## (100)-oriented As4Ga5P surface (No. 119), 7.9 Å thin film
HSE12s results
theoretical smallest direct gap: 2.036 eV
expt.: GaP0.2As0.8 (alloy, F-43m): band gap = 1.67 eV (polycrystal, 1e+17 carriers per cm³, 300 K, direct, electroreflectance)

## (100)-oriented MgNa2Se4Sn surface (No. 82), 17.2 Å thin film
DFT (PBEsol) results
theoretical smallest direct gap: 1.571 eV

## chalcopyrite CdSb2Sn
HISS+SOC results
theoretical smallest direct gap: 0.149 eV

## O6SnTa2 (No. 12)
HISS+SOC results
theoretical smallest direct gap: 4.277 eV

## (010)-oriented CdHgMgTe3 surface (No. 8), 4.6 Å thin film
HSEsol results
theoretical smallest direct gap: 2.674 eV

## InSbSe (No. 6), two-dimensional crystal, layer count 4
HISS results
theoretical smallest direct gap: 1.034 eV
hole mass (harmonic mean over directions): 1.454 m_e

## (001)-oriented Lu2O5Zr surface (No. 63), 16.1 Å thin film
HISS+SOC results
theoretical smallest direct gap: 5.228 eV

## (010)-oriented AlAsGaSb surface (No. 26), 7.2 Å thin film
HSE12s results
theoretical smallest direct gap: 1.073 eV

## LaO6SbSn (No. 149)
HSE06 hybrid DFT results
theoretical smallest direct gap: 5.151 eV

## (010)-oriented Hg2Se4TeZn3 surface (No. 44), 6.3 Å thin film
HSE06 hybrid DFT results
theoretical smallest direct gap: 1.339 eV

## (100)-oriented Cu2GeMgSe4 surface (No. 121), 8.6 Å thin film
HSE06 hybrid DFT results
theoretical smallest direct gap: 1.771 eV

## In4AlAs5 (I-4), (100) surface, 14.2 Å film
N12-SX results
theoretical smallest direct gap: 1.539 eV

## (010)-oriented AsCsH surface (No. 12), 5.6 Å thin film
HSEsol results
theoretical smallest direct gap: 1.331 eV

## (001)-oriented C2S surface (No. 15), 5.9 Å thin film
HSE06 hybrid DFT results
theoretical smallest direct gap: 5.342 eV

## (10-10)-oriented CdPb5S6 surface (No. 164), 3.6 Å thin film
DFT (PBEsol) results
theoretical smallest direct gap: 1.015 eV

## (100)-oriented barium zinc oxysulfide surface (No. 29), 12.5 Å thin film
vdW-DF3-opt1 results
theoretical smallest direct gap: 1.858 eV